With r2SCAN+rVV10, we obtain for the reaction TaCl5 → TaCl4* + Cl* on bare Ru(0001) (1.01 nm² cell) a Bader charge of the reacting Ru atom at the transition state of -0.22 e, a Bader charge of the reacting Ta atom at the transition state of 2.02 e and a Bader charge of the reacting Cl atom at the transition state of -0.52 e.